formula & symmetry & case & functional & result & experimental value \\
\hline
Na₆CaTi₇Te₁₄ & P3̄, trigonal & double counting: fixed, bands: r2scan, kelvin: 600 & r2SCAN+DMFT at 600 K with a fixed double counting & spectral weight on magnetic ions normalised to the total at the poorer edge of the DMFT energy gap, assigned 0 if there is no gap or a broad band sets it 0.00 % & - \\
Bi (elemental bismuth) & I4/mcm, tetragonal & - & GGA-PBEsol & bulk elastic modulus 53 GPa & Bi (R-3m): bulk modulus = 30 GPa \\
K8MnGa4Al3O16(OH)4 & P1 & - & HSE & computed smallest direct gap 1.99 eV; computed Eg (with SOC) 1.99 eV & - \\
Bi2UO6 & P21/c & - & HSE & computed smallest direct gap 3.54 eV & - \\